r²SCAN+rVV10 run on GaGeS₃ in #12 finished: splitting of the top two valence bands = 0.66 eV
r2SCAN run on WYN₃ in #6 finished: splitting of the top two valence bands = 0.96 eV
r²SCAN+rVV10 run on Na₄KGeAs₃ in #62 finished: splitting of the top two valence bands = 0.00 eV
r²SCAN+rVV10 run on Ba₂P₇Cl in #11 finished: splitting of the top two valence bands = 0.05 eV
r²SCAN+rVV10 run on C₈H₂₄N₇Ta in #12 finished: splitting of the top two valence bands = 0.00 eV
r2SCAN run on CaSb₃O₁₃P₃ in #11 finished: splitting of the top two valence bands = 0.61 eV
r²SCAN+rVV10 run on C₄₄H₃₂ in #2 finished: splitting of the top two valence bands = 0.54 eV
r²SCAN+rVV10 run on Bi₂Rb₃Cl₆F₃ in #164 finished: splitting of the top two valence bands = 0.78 eV
r²SCAN+rVV10 run on Cs₂CeCl₆ (cesium hexachlorocerate(IV)) in #164 finished: splitting of the top two valence bands = 0.00 eV
r2SCAN run on NaNb₃O₈ (sodium triniobate) in #59 finished: splitting of the top two valence bands = 0.00 eV
r²SCAN+rVV10 run on Ba3Zr2S7 in I4/mmm finished: splitting of the top two valence bands = 0.01 eV
r2SCAN run on Rb2K2O(NO2)2 in Immm finished: splitting of the top two valence bands = 0.16 eV